| compound | system | method | remark | result |
|---|---|---|---|---|
| an O vacancy near the interface of HfO2/SiO2 on Si(001) | 3.6 Å into the amorphous HfO2 from interface 3, the second interface of SiO2 with HfO2, at a site bonded to 3 Hf | HSE06 | one site in one model; a metastable level; this method missed its lab check | defect level for the vertical transition from charge +1 to 0, measured from the silicon valence band edge 1.39 eV; Franck-Condon shift in the final state of the +1 → 0 charge transition 0.87 eV; ΔQ (+1/0) 4.3 amu^½ Å |
| near-interface H interstitial in Si4O5N2/Si(001) | 0.0 Å inside a-Si4O5N2 from interface 1, Si coordination number 1 (q = +1) and 1 (q = -1) | HSE06 | one site in one model; includes a wider rearrangement of the stack; its rebonding leaves an atom further out short of a bond; this method missed its lab check; includes rebonding | defect level for the vertical transition from charge 0 to +1, measured from the silicon valence band edge -0.03 eV; Franck-Condon shift in the final state of the 0 → +1 charge transition 0.46 eV; ΔQ (+1/0) 4.8 amu^½ Å |